According to GGA-PBEsol, an isolated W adatom on Zr(0001) (remark: functionals disagree on its spin) has a nearest-neighbor Zr distance at the lowest-energy site of 2.54 Å, a Δz from the clean surface's topmost atom, at the most stable binding site of 1.63 Å and an abs(μ_spin) on the adatom (Hirshfeld, lowest site) of 0.00 μB.